DFT results

crystal & symmetry & method & remark & result & experiment \\
\hline
trigonal Th2PON & P3m1, No. 156 & r²SCAN & - & shear modulus G 76.4 GPa; Young's modulus 194 GPa & - \\
Ti3O5 & P21/c & r2SCAN+U & not an altermagnet & current spin polarization along the optimal direction 0.00 %; maximal altermagnetic spin-splitting energy 0.00 eV; mean altermagnetic band splitting 0.000 eV & - \\
monoclinic CuFeO2 & Pc, No. 7 & r2SCAN+U & - & formation enthalpy -1.1 eV/atom & CuFeO2 (R-3m): formation enthalpy -127.3 kcal/mol (single crystal, 298 K) \\
tetragonal MnGeO4 & I41md, No. 109 & HSE & - & calculated lowest direct bandgap 2.83 eV & - \\